First-principles data

Compound	Symmetry	Functional	Bulk modulus [GPa]
Y2MoO5	Pnma	r²SCAN+U	199